{"compound": "Ti6MgS2", "space_group": "P-62m", "method": "PET-OMat-S (machine-learned potential)", "softest optical mode frequency at q = 0 (negative if unstable) [cm^-1]": 74.96}
{"compound": "monoclinic CaZnAs", "space_group": "No. 12", "method": "SevenNet-l3i5+D3(BJ) (machine-learned potential)", "softest optical mode frequency at q = 0 (negative if unstable) [cm^-1]": 93.45}